First-principles data

- rhombohedral LiSr$_{2}$Ni$_{16}$ (space group R3m): DFT (r2SCAN) net moment 0.5 μB per atom
- I4/mcm KN$_{3}$(112)/Fd$\bar{3}$m Si(100) junction, coincidence cell 2: r2SCAN+rVV10 with HSE06 band edges valence offset (film less substrate) -3.13 eV, conduction offset (film less substrate) 1.28 eV
- Fm$\bar{3}$m Cu(100) on Cmcm Gd$_{3}$NbO$_{7}$(010): r2SCAN+rVV10 shortest distance across 2.14 Å, interface dipole 0.694 eV
- Fm$\bar{3}$m Pt(100) contact to P$\bar{3}$m1 Pr$_{2}$O$_{2}$S(01$\bar{1}$1): r2SCAN+rVV10 with HSE06 band edges (remark: this method failed a lab check: a barrier's change between two metals on one substrate; 4f levels left out) electron barrier 1.79 eV, hole barrier 2.08 eV